{"formula": "BiSc5Se4", "sg": "Immm", "case": "neutral Sc vacancy (VSc) (site 3 of 3), relative to the pure elements, supercell of 30 atoms", "xc": "DFT (LDA)", "remark": "doubtful: it includes the strain energy of another functional's geometry", "defect formation enthalpy ΔHf [eV]": 1.11}
{"formula": "Co6IrNi", "sg": "P-6m2", "case": "neutral Co vacancy (VCo) (site 1 of 2), relative to the pure elements, supercell of 24 atoms", "xc": "optB88-vdW", "remark": "doubtful: it includes the strain energy of another functional's geometry", "defect formation enthalpy ΔHf [eV]": 1.81}
{"formula": "In3GaAl4Sb8", "sg": "Pm", "case": "neutral O interstitial, 32-atom cell, from the pure elements", "xc": "DFT-PBEsol", "defect formation enthalpy ΔHf [eV]": -2.21}
{"formula": "LaAl2Si2", "sg": "I4/mmm", "case": "neutral La vacancy, 45-atom cell, from the pure elements", "xc": "DFT-PBEsol", "defect formation enthalpy ΔHf [eV]": 3.08}
{"formula": "N2SSbTi4", "sg": "P-6m2", "case": "neutral interstitial C atom (C(i)), relative to the pure elements, supercell of 32 atoms", "xc": "DFT-PBEsol", "defect formation enthalpy ΔHf [eV]": 3.39}
{"formula": "Mn2Se3V", "sg": "Pm", "case": "neutral Se vacancy (Vac(Se)) (next to 3 Mn and 1 V), relative to the pure elements, supercell of 24 atoms", "xc": "SevenNet-l3i5 (machine-learned potential)", "remark": "doubtful: it includes the strain energy of another functional's geometry", "defect formation enthalpy ΔHf [eV]": 2.56}
{"formula": "Nb4MoCN4", "sg": "P3m1", "case": "neutral Mo vacancy, 40-atom cell, from the pure elements", "xc": "DFT-r2SCAN", "defect formation enthalpy ΔHf [eV]": 5.03}
{"formula": "Cu10HfY", "sg": "Pmmm", "case": "neutral Cu vacancy (VCu) (site 1 of 5), relative to the pure elements, supercell of 24 atoms", "xc": "DFT-r2SCAN", "defect formation enthalpy ΔHf [eV]": 0.94}